First-principles data

According to DFT (PBEsol), Al3La3O12Y2 (space group #230) has a volume per atom of 13.5 A^3/atom.
At the DFT (r2SCAN) level, AgCdCuSe4Si (space group #82) shows a volume per atom of 23.9 A^3/atom.
According to DFT (r2SCAN), C2Hf3Pb (space group #194) has a volume per atom of 16.1 A^3/atom.
At the DFT (r2SCAN) level, AlCo2Pr (space group #51) shows a volume per atom of 18.3 A^3/atom.
According to DFT (r2SCAN), Ni3ReTe8 (space group #164) has a volume per atom of 24.5 A^3/atom.
At the r2SCANh level, Ca7O32RbReW7 (space group #81) shows a volume per atom of 13.5 A^3/atom.
According to DFT (r2SCAN), SrNd2O4 (space group Pnma) has a volume per atom of 15.9 A^3/atom.
According to hybrid DFT (HSE06), Al16Ti7OsO40 (space group Pmm2) has a volume per atom of 10.2 A^3/atom.
According to DFT (r2SCAN), Ca3HgO6 (space group #5) has a volume per atom of 14.7 A^3/atom.
At the r2SCAN+rVV10 level, PtSrTe (space group #198) shows a volume per atom of 27.6 A^3/atom.
According to DFT (r2SCAN), CaO4Y2 (space group #62) has a volume per atom of 13.8 A^3/atom.
According to DFT (LDA), Zr6Pd16Al7 (space group Fm-3m) has a volume per atom of 15.4 A^3/atom.
At the DFT (r2SCAN) level, AlNi2Pd4Si5 (space group #26) shows a volume per atom of 13.9 A^3/atom.
At the DFT (r2SCAN) level, Chevrel-phase CuMo3S4 (space group #2) shows a volume per atom of 17.1 A^3/atom.
According to r2SCAN+rVV10, Mg13Sb9 (space group #166) has a volume per atom of 32.8 A^3/atom.
At the DFT (r2SCAN) level, Na3Cu3P2 (space group R-3m) shows a volume per atom of 18.3 A^3/atom.